| compound | system | theory | remark | result |
|---|---|---|---|---|
| an uncharged 180° domain wall in an SnS-type monolayer of PbGeSe2 (Ge and Se above, Pb and Se below) | started on a row with a lower metal, two walls per 10 cells | GGA-PBEsol | not checked against measurements; the wall may be at a saddle, and functionals differ widely | DW energy EDW (negative if the striped state is preferred) 35.97 meV/Å; wall width (steepest-slope definition, between rows) 4.5 Å; maximum polar displacement between domain walls normalized to the single-domain value 1.01 |
| uncharged 180° domain wall in the SnS-prototype SnGeS2 monolayer with germanium and sulfur above and tin and sulfur below | started on a row with a lower metal, two walls per 10 cells | GGA-PBEsol | not checked against measurements; the wall may be at a saddle, and functionals differ widely | DW energy EDW (negative if the striped state is preferred) 44.82 meV/Å; wall width (steepest-slope definition, between rows) 5.0 Å; maximum polar displacement between domain walls normalized to the single-domain value 1 |
| uncharged 180° domain wall in an SnS-type monolayer of SiSe | started on a row with an upper metal, two walls per 6 cells | r2SCAN+rVV10 | not checked against measurements; the wall may be at a saddle, and functionals differ widely | DW energy EDW (negative if the striped state is preferred) 276.73 meV/Å; maximum polar displacement between domain walls normalized to the single-domain value 1.06 |